* cubic ScZrPdAu intermetallic (F-43m): r²SCAN Bader partial charge averaged over Sc sites 1.63 e, Bader partial charge averaged over Zr sites 1.62 e, Bader partial charge averaged over Pd sites -1.48 e, Bader partial charge averaged over Au sites -1.76 e